First-principles data

When Cd₄SSe₂Te in #99 is calculated with PBEsol, the bulk modulus B is 56 GPa.
When As₂SSe₂ in #166 is calculated with rev-vdW-DF2, the bulk modulus B is 40 GPa.
When ScNi₂B₂ in #15 is calculated with MACE-MPA-0 (machine-learned potential), the bulk modulus B is 159 GPa.
When KSrMgIn in #216 is calculated with PBEsol, the bulk modulus B is 19 GPa.
We ran PBEsol on V₅Cu in #65 and found that its bulk modulus B is 192 GPa.
We ran PET-OMat-S (machine-learned potential) on Mg₃Pt₂ZnSi₂ in #156 and found that its bulk modulus B is 104 GPa.
We ran HSE06 on AlGa₄N₃O₃ in #25 and found that its bulk modulus B is 123 GPa.
When Ru₂Ni in #15 is calculated with PET-OMat-S (machine-learned potential), the bulk modulus B is 260 GPa.
We ran PBEsol on WAlS4 in P21/c and found that its bulk modulus B is 80 GPa.
When Rb₂Zn₂H₄ClF in #139 is calculated with PET-MAD-S 1.6 (machine-learned potential), the bulk modulus B is 46 GPa.
When Na2CdGeSeS3 in Cm is calculated with r2SCAN, the bulk modulus B is 31 GPa.
We ran r2SCAN on RhPt in #129 and found that its bulk modulus B is 276 GPa.